Simulation summary

Q: What does r²SCAN give for hexagonal Na3HoSi2O7 (No. 176)?
A: The formation energy is -2.91 eV/atom.

Task: estimate the r²SCAN result for orthorhombic CrMnP2 (No. 31).
Answer: elastic constant (C11) 142 GPa, elastic constant (C12) 7.5 GPa, elastic constant (C13) 36.6 GPa, elastic constant (C22) 170 GPa, elastic constant (C23) 35.6 GPa and elastic constant (C33) 188 GPa